Compound; Space group; Theory; Mean Bader charge (Sc) [e]; Mean Bader charge (Fe) [e]; Mean Bader charge (Zn) [e]
Sc2FeZn3; R-3m; r2SCAN meta-GGA; 1.45; -0.67; -0.74